Simulation summary

monoclinic RhAsP(010) surface [No. 14], 11.8 Å thick film | DFT (PBEsol) | work function Φ: 4.96 eV
rhombohedral PtPd$_{3}$In$_{4}$ [No. 166] | r²SCAN+SOC | D(E) averaged from about 0.4 eV below to about 0.4 eV above E$_{F}$: 0.342 states/eV per atom
tetragonal LuCu$_{2}$Si$_{2}$ [No. 139] | DFT (PBEsol) | D(E) averaged from about 0.2 eV below to about 0.2 eV above E$_{F}$: 0.205 states/eV per atom
monoclinic SnPb$_{5}$S$_{3}$Te$_{2}$Se [No. 8] | DFT (r2SCAN) | median photon energy of the optical transitions: 2.760 eV | excess enthalpy over a mechanical mixture of Cm SnPb$_{5}$S$_{3}$Te$_{3}$ and Cm SnPb$_{5}$S$_{3}$Se$_{3}$: -2.886 meV per atom
triclinic ordered NbPtS$_{2}$Te$_{0.5}$Se$_{1.5}$ [No. 1] | DFT (LDA) (remark: doubtful: it includes the strain energy of another functional's geometry) | excess enthalpy over a mechanical mixture of Cm NbPtS$_{2}$Se$_{2}$ and Cm NbPtS$_{2}$Te$_{2}$: -7.451 meV per atom
tetragonal Co$_{2}$B [No. 140], Co-site Au, 1 out of 16 | PBEsol+DMFT | long-time d-shell moment in the paramagnet (maximum over sites): 0.572 μ_B | largest unscreened (instantaneous) d-shell local moment: 1.525 μ_B
monoclinic Pd$_{2}$GeO$_{6}$ [No. 12], nanosheet, 3 ML | r²SCAN+D3(BJ)-ATM | m$_{h}$* (harmonic average over directions): 2.358 mₑ
orthorhombic PdAu$_{14}$In [No. 38], neutral Pd antisite on the Au site (site 3 of 7), calculated in a cell of 32 atoms | hybrid DFT (HSE06) | D(E) averaged from about 0.4 eV below to about 0.4 eV above E$_{F}$: 0.227 states/eV per atom
orthorhombic Sr$_{2}$CdO$_{3}$ [No. 44], Cd-site Zn, 1 out of 5 | PET-OMAD-S (machine-learned potential) | substitutional energy: -0.32 eV
orthorhombic PdPt$_{3}$Ge$_{2}$ [No. 26] | SOGGA | V/N: 15.1 A^3/atom
hexagonal Sc$_{2}$InN(10$\bar{1}$0) surface [No. 194], 5.6 Å thick film | hybrid DFT (HSE06) | D(E) averaged from about 0.2 eV below to about 0.2 eV above E$_{F}$: 0.558 states/eV per atom
PtAuAg2 [P-6m2], (11-20) surface, 5.6 Å film | DFT (r2SCAN) | D(E) averaged from about 0.2 eV below to about 0.2 eV above E$_{F}$: 0.476 states/eV per atom
Hf2NbSe2Te4 [P3m1], neutral Te vacancy (site 4 of 4), 36-atom cell, from the pure elements | HSE06+D3(BJ) (remark: doubtful: it includes the strain energy of another functional's geometry) | E$_{form}$: 3.77 eV
tetragonal WPt$_{6}$In [No. 123], neutral W vacancy, 32-atom cell, μ$_{i}$ = μ$_{i}$(pure element) | DFT (PBEsol) | E$_{form}$: 0.39 eV
cubic Si [No. 206], Co substitutional, 1 out of 64 | rVV10 (remark: doubtful: it includes the strain energy of another functional's geometry) | substitutional energy: 0.75 eV
HfWTi2O8 [Cmmm] | PBEsol+DMFT | long-time d-shell moment in the paramagnet (maximum over sites): 0.092 μ_B | largest unscreened (instantaneous) d-shell local moment: 1.149 μ_B | quasiparticle mass renormalization: 1.042
orthorhombic ordered Hf$_{0.75}$Zr$_{0.25}$TiGe [No. 38] | DFT (r2SCAN) | V/N: 17.7 A^3/atom
hexagonal TiMoAlC [No. 186] | LAK | D(E) averaged from about 0.4 eV below to about 0.4 eV above E$_{F}$: 0.406 states/eV per atom
rhombohedral RuTlF$_{6}$ [No. 166] | optPBE-vdW | electron effective mass: 1.98 mₑ
cubic ScCoPdAl(110) surface [No. 216], 8.7 Å thick film | SevenNet-l3i5 (machine-learned potential) | surface energy σ: 1.26 J/m2
trigonal Y$_{3}$NiGa$_{3}$Si$_{2}$ [No. 157], neutral Y vacancy, calculated in a cell of 27 atoms | SOGGA11 | D(E) averaged from about 0.4 eV below to about 0.4 eV above E$_{F}$: 0.405 states/eV per atom
cubic Ti$_{4}$Ni$_{2}$O [No. 227], Ni-site Fe, 1 out of 8 | hybrid DFT (HSE06) | D(E) averaged from about 0.4 eV below to about 0.4 eV above E$_{F}$: 0.362 states/eV per atom | spin polarisation of the electronic states near the Fermi level: 14.65 % | total magnetization of the cell: 9.361 μ_B | maximum spin magnetic moment on a single atom: 2.820 μ_B
cubic Fr$_{2}$NaFeCl$_{6}$(110) surface [No. 225], 11.0 Å thick film | DFT (r2SCAN) | conduction band minimum below the vacuum level: 5.56 eV
monoclinic Al$_{4}$TiO$_{8}$ [No. 12], Al-site Pb (4-fold site), 1 out of 12 | DFT (r2SCAN) | length of lattice vector a: 11.82 Å | unit-cell edge length b: 2.976 Å | c: 9.440 Å | average distance from the impurity site to the 4 nearest atoms: 2.137 Å | relative change in volume per atom: 3.327 %
IrGaGe2 [Cmcm] | DFT (r2SCAN) | D(E) averaged from about 0.2 eV below to about 0.2 eV above E$_{F}$: 0.190 states/eV per atom
rhombohedral Sc$_{8}$Ge$_{3}$BiTe$_{4}$ [No. 166], Ge-site Al, 1 out of 6 | DFT (PBEsol) | substitutional energy: 2.00 eV
tetragonal ScTiCu$_{4}$Al$_{2}$ [No. 123] | LDA (VWN) | D(E) averaged from about 0.4 eV below to about 0.4 eV above E$_{F}$: 0.333 states/eV per atom
orthorhombic LaAu$_{2}$Ge$_{2}$ [No. 69] | PBEsol+D3(BJ)-ATM | V/N: 19.8 A^3/atom
delafossite ScCuO$_{2}$(11$\bar{2}$0) surface [No. 166], 9.6 Å thick film | DFT (LDA) (remark: doubtful: it includes the strain energy of another functional's geometry) | surface energy σ: 1.34 J/m2
Ca2IrPtSn4 [Amm2] | r²SCAN+SOC | D(E) averaged from about 0.4 eV below to about 0.4 eV above E$_{F}$: 0.322 states/eV per atom
TiCoSn [P63/mmc], (10-10) surface, 11.4 Å film | DFT (PBEsol) | work function Φ: 4.88 eV
BaSrTaNbO6 [F-43m] | WC | D(E) averaged from about 0.4 eV below to about 0.4 eV above E$_{F}$: 0.260 states/eV per atom